formula & space group & theory & energy of formation [eV/atom] \\
\hline
In3Ga3S3TeSe2 & P31m & vdW-DF3-opt1 & -0.5 \\